- Hf2S4Br3Cl (P1): rVV10 volume 26 Å³ per atom
- Ag4NiAu (P4/mmm, tetragonal): PBEsol (remark: without LO-TO splitting) top optical phonon 222 cm⁻¹
- In5SnSb3Te (P1, triclinic): GAM lowest optical phonon at the zone centre (negative if imaginary) 44.57 cm⁻¹
- AuInSe2 (R-3m, rhombohedral): PET-OMAD-S (machine-learned potential) energy of formation -0.2 eV per atom